Computed values

At the BEEF-vdW level, NiAg2Zn3 in P4/mmm shows an atomic volume of 15.3 A^3/atom.
According to PET-MAD-S 1.6 (machine-learned potential), InAl2PAs2 in P3m1 (uniaxially strained by +2% along [0001]) has a total energy per atom referenced to zero strain of 3.558 meV atom⁻¹ and a uniaxial stress (tension positive) of 2.408 GPa.